{"compound": "WO3 (tungstia)", "space_group": "#61", "method": "DFT (PBE)", "longest O bond length in the first coordination shell [Å]": 1.963}
{"compound": "ordered In0.25Al0.75P", "space_group": "#160", "system": "-0.75% equibiaxial strain in (10-10)", "method": "PET-MAD-S 1.6+D3(BJ) (machine-learned potential)", "strain energy per atom [meV per atom]": 1.075, "average in-plane stress (tensile positive) [GPa]": -1.121}